Calculations on the (100) facet of yttrium niobate (#4) (10.2 Å thick) with MACE-MPA-0 (machine-learned potential) yield a γ_surf of 0.85 J/m². Calculations on the (100) facet of TiTaGe2Si2 (#5) (6.4 Å thick) with PBEsol yield a γ_surf of 1.96 J/m². Calculations on the (11-20) facet of TaVC (#156) (4.5 Å thick) with r2SCAN (remark: doubtful: it includes the strain energy of another functional's geometry) yield a γ_surf of 3.54 J/m². Calculations on the (100) surface of Pt2GeSi (Pmn21) (7.3 Å film) with PET-OMat-S (machine-learned potential) yield a γ_surf of 1.18 J/m². With r2SCAN, we obtain for the (010) facet of Ga2AlAs3 (#44) (18.1 Å thick) a γ_surf of 0.70 J/m². With MACE-MPA-0 (machine-learned potential), we obtain for the (11-20) surface of SiWN2 (P3m1) (8.7 Å film) a γ_surf of 1.76 J/m². Calculations on the (001) facet of ReSTe (#216) (5.1 Å thick) with LDA (remark: doubtful: it includes the strain energy of another functional's geometry) yield a γ_surf of 0.78 J/m². With PBE, we obtain for the (11-20) surface of GaAlNP (R3m) (7.1 Å film) a γ_surf of 0.50 J/m². Calculations on the (010) facet of PtPdGe2 (#26) (12.3 Å thick) with BLYP (remark: doubtful: it includes the strain energy of another functional's geometry) yield a γ_surf of 0.95 J/m². Calculations on the (100) surface of TiNbO4 (I-4m2) (3.9 Å film) with MACE-MPA-0 (machine-learned potential) yield a γ_surf of 0.65 J/m². With PBEsol, we obtain for the (100) facet of dinickel boride (#140) (4.9 Å thick) a γ_surf of 3.03 J/m². Calculations on the (10-10) surface of wurtzite InSb (P63mc) (15.9 Å film) with r2SCAN yield a γ_surf of 0.38 J/m². Calculations on the (010) surface of TiVS2 (Pmc21) (5.8 Å film) with LDA (remark: doubtful: it includes the strain energy of another functional's geometry) yield a γ_surf of 2.18 J/m². Calculations on the (110) facet of zinc blende gallium phosphide (#216) (13.5 Å thick) with CHGNet 0.3.0 (machine-learned potential) yield a γ_surf of 0.41 J/m². In the lab, it shows a surface energy of 1.5 J/m² (single crystal, (110) face, indentation bend fracture). With LDA, we obtain for the (110) facet of ordered CdS0.5Se0.5 (#123) (13.8 Å thick) a γ_surf of 0.43 J/m². Calculations on the (001) facet of rutile-type zirconia (6.5 Å thick) with SevenNet-l3i5 (machine-learned potential) yield a γ_surf of 1.28 J/m². In experiments on ZrO2 (amorphous), the mean surface energy is 0.5 J/m² (surface in air, drop solution calorimetry).